Computed values

Task: estimate the DFT (LDA) result for monolayer NbOCl2 in the NbOI2 structure (+4% in-plane biaxial strain, no polar off-centering, same unit cell as the polar structure) (remark: not checked against measurements).
Answer: E − E_polar 198.62 meV per 8-atom cell